First-principles data

At the MACE-MPA-0 (machine-learned potential) level, B2 MnZn (under biaxial strain of -1.6% in the (001) plane) shows a maximum zone-centre phonon frequency ω_max of the modelled cell of 226.7 cm^-1, a ΔE vs. the undeformed cell of -0.271 meV atom⁻¹ and a mean in-plane normal stress in the tension-positive convention of 0.345 GPa.
According to SevenNet-l3i5 (machine-learned potential), CsFeBr4 (P4/mmm) has a maximum zone-centre phonon frequency ω_max of the modelled cell of 265.7 cm^-1.
At the DFT (PBE) level, cubic perovskite potassium nickel trifluoride (under biaxial strain of -1.5% in the (001) plane) shows a maximum zone-centre phonon frequency ω_max of the modelled cell of 479.2 cm^-1, a maximum local spin moment of 1.545 μB, a ΔE vs. the undeformed cell of 3.047 meV atom⁻¹ and a mean in-plane normal stress in the tension-positive convention of -2.530 GPa. Experiment gives unstrained KNiF3 (cubic, Pm-3m) an ordered moment of 2.2 μB (for Ni, 4.2 K).
According to DFT (PBEsol), WCrO6 (P4/nmm) has a maximum zone-centre phonon frequency ω_max of the modelled cell of 1033 cm^-1.
According to optB88-vdW, tin monosulfide (SnS) (Imm2) (under biaxial strain of +2.4% in the (010) plane) (remark: doubtful) has a maximum zone-centre phonon frequency ω_max of the modelled cell of 105.4 cm^-1, a ΔE vs. the undeformed cell of 9.757 meV atom⁻¹ and a mean in-plane normal stress in the tension-positive convention of 2.261 GPa.
At the DFT (PBEsol) level, FeGa4 (Im-3m) (remark: doubtful) shows a maximum zone-centre phonon frequency ω_max of the modelled cell of 340.2 cm^-1, a Poisson's ratio from the Hill-averaged bulk and shear moduli of 0.276, a longitudinal acoustic velocity (polycrystalline average) of 5.249 km/s, a polycrystalline shear wave velocity of 2.919 km/s and a Debye temperature derived from elastic moduli of 379.4 K.
According to MACE-MPA-0 (machine-learned potential), SrYCoO4 (Cmmm) (Amm2 site ordering, fraction of unlike pairs = 67%) has a maximum zone-centre phonon frequency ω_max of the modelled cell of 471.5 cm^-1 and an energy relative to the I4mm ordering of -10.76 meV atom⁻¹.
According to SevenNet-l3i5 (machine-learned potential), SnWO5 (Pmn21) has a maximum zone-centre phonon frequency ω_max of the modelled cell of 918.4 cm^-1.